Calculated properties

With r²SCAN, we obtain for Ti$_8$Fe$_2$ZnCd (I4/mmm, tetragonal) (uniaxial strain ε = +0.75% along [001]) a density of states N(E) averaged over approximately E$_F$ ± 0.4 eV of 0.707 states/eV per atom, a strain-induced change in total energy of 0.306 meV atom⁻¹ and a uniaxial normal stress (compression negative) of 0.737 GPa.

With SCAN, we obtain for HfMoSi$_4$C$_6$ (Pmm2, orthorhombic) a density of states N(E) averaged over approximately E$_F$ ± 0.4 eV of 0.175 states/eV per atom.